Calculated properties

At the harmonic transition-state theory on optB88-vdW//rev-vdW-DF2 level, the surface reaction CH2CHCHCH2(ads) + O(ads) → CH2CHCHCH(ads) + OH(ads) on Ru(10-15) (remark: the same calculation in rev-vdW-DF2 missed its lab check on barriers) shows a log10 of the forward rate coefficient in s⁻¹ per surface site at 200 °C, for unit coverages of the reactants of -6.4, a log10 of the forward rate coefficient in s⁻¹ per surface site at 300 °C, for unit coverages of the reactants of -3.1, a log10 of the forward rate coefficient in s⁻¹ per surface site at 400 °C, for unit coverages of the reactants of -0.7 and a log10 kb (s⁻¹ per site, unit coverages) at 300 °C of 3.3.

At the harmonic transition-state theory on RPBE//rev-vdW-DF2 level, the loss of one F atom from adsorbed OC(O)CC(O)CF2O to the Cu(111) surface, leaving OC(O)CC(O)CFO* and F* shows a log₁₀ of the forward rate constant kf (s⁻¹) at 200 °C of 11.0, a log₁₀ of the forward rate constant kf (s⁻¹) at 300 °C of 11.3, a log₁₀ of the forward rate constant kf (s⁻¹) at 400 °C of 11.5 and a log10 kb (s⁻¹ per site, unit coverages) at 300 °C of 0.6.

At the harmonic transition-state theory on rev-vdW-DF2 level, the Langmuir–Hinshelwood step MoCl5* + H* → MoCl4* + HCl* on the (110) surface of Mo precovered with 10.7 H per nm² (in-plane cell area 1.12 nm²) (remark: this method missed its lab check on clean surfaces' barriers; the layer rearranges into a higher form than its reference, and a lower one may exist; an adsorbed state may be short-lived; it may split as it lands; a ligand has nearly left the adsorbed molecule; only an estimate, as no saddle converged; may be too fast, as any rise to the separated fragments isn't counted) shows a log10 of the forward rate coefficient in s⁻¹ per surface site at 200 °C, for unit coverages of the reactants of -5.6, a log10 of the forward rate coefficient in s⁻¹ per surface site at 300 °C, for unit coverages of the reactants of -2.3 and a log10 of the forward rate coefficient in s⁻¹ per surface site at 400 °C, for unit coverages of the reactants of 0.0.

According to harmonic transition-state theory on optB88-vdW//rev-vdW-DF2, SiHI(ads) → SiH(ads) + I(ads) on Si-terminated Mo3Si(110) (remark: the same calculation in rev-vdW-DF2 missed its lab check on barriers) has a log₁₀ of the forward rate constant kf (s⁻¹) at 200 °C of 12.0, a log₁₀ of the forward rate constant kf (s⁻¹) at 300 °C of 12.1, a log₁₀ of the forward rate constant kf (s⁻¹) at 400 °C of 12.2 and a log10 kb (s⁻¹ per site, unit coverages) at 300 °C of 10.7.

At the harmonic transition-state theory on RPBE//rev-vdW-DF2 level, the reaction Mo(Cp)* → Mo(cyclo[CCHCHCHCH])* + H* on Si-terminated tetragonal MoSi2(112) shows a log₁₀ of the forward rate constant kf (s⁻¹) at 200 °C of -9.4, a log₁₀ of the forward rate constant kf (s⁻¹) at 300 °C of -5.5, a log₁₀ of the forward rate constant kf (s⁻¹) at 400 °C of -2.8 and a log10 kb (s⁻¹ per site, unit coverages) at 300 °C of -4.1.

At the harmonic transition-state theory on optB88-vdW//rev-vdW-DF2 level, the reaction RhCp(CO)2* → Rh(cyclo[CCHCHCHCH])(CO)2* + H* on Rh(111) precovered with 3.8 NH per nm² (in-plane cell area 1.57 nm²) (remark: the same calculation in rev-vdW-DF2 missed its lab check on clean surfaces' barriers; may be too fast, as any rise to the separated fragments isn't counted) shows a log₁₀ of the forward rate constant kf (s⁻¹) at 200 °C of 5.8, a log₁₀ of the forward rate constant kf (s⁻¹) at 300 °C of 7.1, a log₁₀ of the forward rate constant kf (s⁻¹) at 400 °C of 7.9 and a log10(reaction probability per collision from the gas) at 300 °C, site blocking by the layer ignored of 0.0.

According to harmonic transition-state theory on RPBE//rev-vdW-DF2, the loss of one H atom from adsorbed CHCH2CCCHCHC to the Ir(211) surface, leaving CHCHCCCHCHC* and H* has a log₁₀ of the forward rate constant kf (s⁻¹) at 200 °C of 7.4, a log₁₀ of the forward rate constant kf (s⁻¹) at 300 °C of 8.6, a log₁₀ of the forward rate constant kf (s⁻¹) at 400 °C of 9.4 and a log10 kb (s⁻¹ per site, unit coverages) at 300 °C of 4.4.

At the harmonic transition-state theory on r²SCAN+rVV10//rev-vdW-DF2 level, the reaction Co(CH3CH(CH2)CH3)(tmeda)Cl* + H* → Co(tmeda)Cl* + CH3CH(CH3)CH3* on Al/Co-terminated CoAl(110) (tmeda: tetramethylethylenediamine) (remark: the same calculation in rev-vdW-DF2 missed its lab check on barriers; a bond is so stretched that an adsorbate may be little more than its pieces; the energy of spin polarization is rev-vdW-DF2's; may be too high, as its change with spin is borrowed; the barrier may be far too high, as the path may not begin at the reactant's lowest pose; the path may not begin at the reactant's pose; the slab's lower magnetic state isn't used; further bonds break past the saddle) shows a log10 of the forward rate coefficient in s⁻¹ per surface site at 200 °C, for unit coverages of the reactants of -0.7, a log10 of the forward rate coefficient in s⁻¹ per surface site at 300 °C, for unit coverages of the reactants of 1.7 and a log10 of the forward rate coefficient in s⁻¹ per surface site at 400 °C, for unit coverages of the reactants of 3.4.

At the harmonic transition-state theory on rev-vdW-DF2 level, the loss of one H atom from adsorbed CHOH to the Ni(111) surface, leaving COH* and H* (remark: this method missed its lab check on barriers) shows a log₁₀ of the forward rate constant kf (s⁻¹) at 200 °C of 12.7, a log₁₀ of the forward rate constant kf (s⁻¹) at 300 °C of 12.8, a log₁₀ of the forward rate constant kf (s⁻¹) at 400 °C of 12.9 and a log10 kb (s⁻¹ per site, unit coverages) at 300 °C of 5.5.

According to harmonic transition-state theory on optB88-vdW//rev-vdW-DF2, the reaction Mo((CH3)3CN)2(N(CH3)2)2(NH)* → Mo((CH3)3CN)2(N(CH3)2)2* + NH* on Mo/N-terminated β-Mo2N(001) (remark: the same calculation in rev-vdW-DF2 missed its lab check on barriers) has a log₁₀ of the forward rate constant kf (s⁻¹) at 200 °C of 7.6, a log₁₀ of the forward rate constant kf (s⁻¹) at 300 °C of 8.6, a log₁₀ of the forward rate constant kf (s⁻¹) at 400 °C of 9.3 and a log10 kb (s⁻¹ per site, unit coverages) at 300 °C of -3.3.

According to harmonic transition-state theory on rev-vdW-DF2, CH3C(CH)CH2(ads) → CH3C(C)CH2(ads) + H(ads) on Al-terminated RuAl(100) (remark: this method missed its lab check on barriers) has a log₁₀ of the forward rate constant kf (s⁻¹) at 200 °C of 2.9, a log₁₀ of the forward rate constant kf (s⁻¹) at 300 °C of 4.6, a log₁₀ of the forward rate constant kf (s⁻¹) at 400 °C of 5.8 and a log10 kb (s⁻¹ per site, unit coverages) at 300 °C of 7.3.

According to harmonic transition-state theory on optB88-vdW//rev-vdW-DF2, CH3CH(CH2)CH3* ⟶ CH3CH(CH)CH3* + H* at the Al-terminated (110) facet of γ-phase TiAl (remark: the same calculation in rev-vdW-DF2 missed its lab check on barriers) has a log₁₀ of the forward rate constant kf (s⁻¹) at 200 °C of 4.3, a log₁₀ of the forward rate constant kf (s⁻¹) at 300 °C of 5.7, a log₁₀ of the forward rate constant kf (s⁻¹) at 400 °C of 6.6 and a log10 kb (s⁻¹ per site, unit coverages) at 300 °C of 2.1.